Computed values

With DFT-LDA, we obtain for Al2ScCNO in #166 (remark: doubtful: it includes the strain energy of another functional's geometry) a formation energy per atom of -1.8 eV/atom.

Calculations on intermetallic WNi2Al in #123 with r2SCAN+rVV10 yield a formation energy per atom of -0.3 eV/atom.